Computed values

Compound & Symmetry & System & Method & Calculated optical absorption edge minus bandgap (with SOC) [eV] & Difference in optical absorption threshold between polarizations including spin-orbit interaction [eV] & Linear absorption coefficient at a wavelength of 589 nm including spin-orbit effects [per μm] & Maximum theoretical photovoltaic efficiency of a 500 nm thick absorber layer including spin-orbit coupling [%] & SOC-included refractive index at a wavelength of 589 nm & Δn (589 nm, with SOC) \\
\hline
Ag2MgF4 & I4/mmm & gap: HSE06, wavelength: 589, thickness: 500 & an independent-particle absorption spectrum with spin-orbit coupling (PBE, with HSE06's shift) & 0.78 & 0.08 & 0.00 & 0.3 & 1.69 & 0.030 \\